Computed values

- Hf3TiPt6 (Amm2): optPBE-vdW (remark: doubtful: it includes the strain energy of another functional's geometry) ΔEf -1.07 eV atom⁻¹
- SnZrCa2S6 (P2_1/c, No. 14): PET-OMAD-S (machine-learned potential) ΔEf -1.44 eV atom⁻¹
- SnCaBaAsP (Cmc2_1, No. 36): PBEsol ΔEf -0.86 eV atom⁻¹
- InCuAu2 (I4/mmm, No. 139): r2SCAN ΔEf -0.11 eV atom⁻¹
- ordered Ba0.5Sr0.5LaCo2O5 (I4/mmm, No. 139): r2SCAN (remark: doubtful: the run may have ended in a false, metastable or unconverged electronic or spin state) ΔEf -2.27 eV atom⁻¹
- YSc2Hf3N6 (C2/m): PET-MAD-S 1.6 (machine-learned potential) ΔEf -2.08 eV atom⁻¹
- Co5Fe2Si (Pbam, No. 55): PET-OMat-S (machine-learned potential) ΔEf -0.18 eV atom⁻¹
- CuClI (P-1): HSE06 (remark: doubtful: it includes the strain energy of another functional's geometry) ΔEf -0.40 eV atom⁻¹
- In3RuY2 (P6_3/mmc, No. 194): PET-MAD-S 1.6 (machine-learned potential) ΔEf -0.51 eV atom⁻¹
- PdCo4Sc5 (P4/mmm, No. 123): HSE06 (remark: doubtful: it includes the strain energy of another functional's geometry) ΔEf -0.35 eV atom⁻¹
- Ru2TaZrBa4O12 (R-3m, No. 166): BEEF-vdW (remark: doubtful: it includes the strain energy of another functional's geometry) ΔEf -2.55 eV atom⁻¹
- TiHf2Ge2 (C2/m, No. 12): rev-vdW-DF2 (remark: doubtful: it includes the strain energy of another functional's geometry) ΔEf -0.57 eV atom⁻¹
- ordered CaTa0.5Nb1.5Ru3 (I4mm, No. 107): r2SCAN ΔEf -0.27 eV atom⁻¹
- CoFeSi (P-62m, No. 189): PET-OMat-S (machine-learned potential) ΔEf -0.37 eV atom⁻¹
- NbGe2 (P6422): HSE06 (remark: doubtful: it includes the strain energy of another functional's geometry) ΔEf -0.41 eV atom⁻¹ [measured: formation enthalpy = -87.1 kJ/mol, or -0.301 eV/atom (hexagonal, 298 K, derived from disproportionation temperature and thermodynamic data)]
- RbSb2 (C2/m, No. 12): r2SCAN ΔEf -0.42 eV atom⁻¹